| Formula | Space group | Case | Functional | Remark | Result |
|---|---|---|---|---|---|
| S3SeSnSr3 | R3m | - | DFT-r2SCAN | - | incompressibility 42 GPa |
| Bi4TeSe5 | P2/m | - | r²SCAN+rVV10 | - | atomic volume 30.6 Å3/atom |
| AgCaInTl | Pmma | (001) slab | BEEF-vdW, on RPBE's structures | relaxed again to a volume 9% larger than its try's | BEEF-vdW hydrogen adsorption energy E_ads 0.40 eV; BEEF-vdW-computed energy of adsorption for CO -0.58 eV; hydrogen adsorption energy minus CO adsorption energy calculated with the BEEF-vdW functional 0.98 eV |
| Cs2H | P42/mnm | - | DFT-r2SCAN | - | ρ 2.91 g/cc; ΔE vs. competing phases 87 meV atom⁻¹; cohesive energy Ec 1.32 eV atom⁻¹; DOS at the Fermi level 0.33 per eV per atom |